crystal  case  method  remark  result
interstitial H near the interface of orthorhombic HfO2(100) on amorphous SiO2  0.8 Å into the amorphous SiO2 from interface 2, bonded to 1 O at charge +1, bonded to 2 Hf at charge -1  HSE06 hybrid DFT  one site in one model; shallow levels aren't counted; its depth differs with its charge  stable charge with the Fermi level at the VBM of orthorhombic HfO2 1 e; stable charge with the Fermi level at the CBM of orthorhombic HfO2 -1 e
non-crystalline TiO₂ with 4.1 surface OH groups per square nanometer  reaction O-H* + Mo(MeCp)(CO)2(NO) → O-Mo(CO)2(NO)* + MeCpH (Mo(MeCp)(CO)2(NO) = dicarbonyl(methylcyclopentadienyl)(nitrosyl)molybdenum), at a gas pressure of 10 Pa, in a 1.46 nm² simulation cell  transition-state theory on r2SCAN+rVV10  this method missed its lab check on sticking probabilities; one patch of a glass that a learned potential made  log10 of the net rate per site in s⁻¹, ignoring competing reactions (150 °C) -4.2; log10 of the net rate per site in s⁻¹, ignoring competing reactions (250 °C) -2.8; log10 of the net rate per site in s⁻¹, ignoring competing reactions (350 °C) -2.1; log10 of the net rate per site in s⁻¹, ignoring competing reactions (450 °C) -1.8